First-principles data

Be-doped BAs (10^18.75 cm⁻³) grown at 900 °C with an anion share of 1 / HSE (25% exact exchange, 33% in cubic BN) defect energies in mass action (remark: an upper limit) / log₁₀ of the charge carried by compensating defects in e per cm³ 12
lithium metasilicate(100) slab [Cmc21, No. 36] / r²SCAN / E_vac − E_VBM 6.2 eV
C-doped Mo Σ5(310) GB (2 dopant atoms) / PBE / GB energy -0.653 J/m^2 / solute embrittlement potency (EP) 0.066 eV per solute / eGB 0.428 Å
zinc orthotitanate [Imma, No. 74] / r²SCAN / E_f -2.3 eV per atom; vs observed: Zn2TiO4 (Fd-3m): formation enthalpy -393.1 kcal/mol (298 K)